Simulation summary

| Crystal | Space group | System | Theory | Theoretical energy band gap [eV] |
|---|---|---|---|---|
| trigonal GaGeO₃ | P-31m | - | hybrid DFT (HSE06) | 3.92 |
| Y2NBi | - | (100) film, about 11 Å thick (on the ordered crystal's own axes), with La for the outermost Y | DFT (r2SCAN) | 0.00 |
| monoclinic Pt₂Pd₆AsP | Cm | - | hybrid DFT (HSE06) | 0.00 |
| HfAg5 | P4/mmm | - | HISS | 0.00 |